Simulation summary

Within r²SCAN, Ni7ZnP2 (space group I4/mmm) is found to have an interband ε2 (0.5 eV) of 60, an interband ε2 (0.75 eV) of 55, an interband ε2 (1 eV) of 49, an interband ε2 (1.25 eV) of 37, an interband ε2 (1.5 eV) of 26 and an interband ε2 (2 eV) of 19.
Within r2SCAN+rVV10, LaSn2Sb2 (space group Cmcm) is found to have an interband ε2 (3 eV) of 15 and an interband ε2 (5 eV) of 6.1.
Within r²SCAN, HfOs2 (space group P63/mmc, hexagonal) is found to have an interband ε2 (3 eV) of 18 and an interband ε2 (5 eV) of 12.
Within r²SCAN, PtAlSi (space group F-43m) is found to have an interband ε2 (3 eV) of 5.9 and an interband ε2 (5 eV) of 13.